MoIr5 [C2/m, No. 12], (010) surface plane, 3.8 Å film / HSE06 (remark: doubtful: it includes the strain energy of another functional's geometry) / surface energy σ: 3.39 J/m^2